DFT results

Calculations on a (100) slab of TiPd7 intermetallic (I4/mmm, tetragonal) (3.9 Å thick) with DFT (PBEsol) yield a work function of 5.03 eV. Calculations on the (010) surface of VS (Pnma) (6.3 Å film) with r2SCAN meta-GGA yield a work function of 4.49 eV. Calculations on Sc5SiTe4(100) (I4/m, tetragonal) (13.6 Å thick) with r2SCAN meta-GGA yield a work function of 3.21 eV. Calculations on a (110) slab of RhPt4Al5 intermetallic (P4/m, tetragonal) (19.1 Å thick) with r²SCAN+SOC yield a work function of 4.47 eV. Calculations on a (0001) slab of Mg7In2 intermetallic (P-31m, trigonal) (7.8 Å thick) with GAM yield a work function of 3.83 eV. With r²SCAN+SOC, we obtain for a (100) slab of NbW4Mo intermetallic (Cmm2, orthorhombic) (9.5 Å thick) a work function of 4.07 eV. Calculations on a (110) slab of ScIrCoIn intermetallic (F-43m, cubic) (4.4 Å thick) with DFT (PBEsol) yield a work function of 3.77 eV. With rVV10, we obtain for an isolated sheet of WTa2S5Se (Cm, monoclinic) (1L) (remark: doubtful) a work function of 5.82 eV. With r²SCAN+rVV10, we obtain for a (100) slab of CoNi2Zn intermetallic (I4/mmm, tetragonal) (5.3 Å thick) a work function of 4.78 eV. Calculations on alpha-PdTi(100) (13.6 Å thick) with HSE12s yield a work function of 4.04 eV. With HSE06 hybrid DFT, we obtain for the (100) surface of LaBi3 (I4/mmm) (4.7 Å film) a work function of 3.73 eV. With vdW-DF3-opt1, we obtain for Y3Ge2Si2(001) (C2/m, monoclinic) (20.0 Å thick) a work function of 3.23 eV. With optPBE-vdW, we obtain for a (0001) slab of TaSn2 intermetallic (P6222, hexagonal) (4.9 Å thick) a work function of 4.31 eV. With DFT (PBEsol), we obtain for a (10-10) slab of ScHf2Rh4Zn intermetallic (R-3m, rhombohedral) (3.9 Å thick) a work function of 3.83 eV. With r2SCAN meta-GGA, we obtain for a (010) slab of yttrium palladium germanide Y2PdGe (Amm2, orthorhombic) (7.7 Å thick) a work function of 3.35 eV. Calculations on a (010) slab of CaYRhGa intermetallic (Amm2, orthorhombic) (4.0 Å thick) with HSE12s (remark: doubtful) yield a work function of 2.73 eV.